HSE06 gives a random alloy of HgCdTe (Hg content 37.1%) in F-43m, No. 216 a calculated band gap in the presence of spin-orbit coupling of 0.66 eV and a calculated band-gap bowing of 0.16 eV.
HSE06 predicts that a random alloy of Sc1.938Al0.062Te3 in Fddd has a calculated band gap in the presence of spin-orbit coupling of 0.32 eV, a calculated band-gap bowing of -0.89 eV and an Eg bowing b including spin-orbit effects of -0.65 eV.
HSE06 predicts that a random alloy of AgIn(Te0.375S0.625)2 in I-42d, No. 122 has a calculated band gap in the presence of spin-orbit coupling of 1.06 eV and a calculated band-gap bowing of 0.68 eV.
HSE06 predicts that a random alloy of In2Si1.8Ge0.2O7 in C2/m has a calculated band gap in the presence of spin-orbit coupling of 4.62 eV, a calculated smallest direct gap of 4.68 eV and a calculated band-gap bowing of 0.17 eV.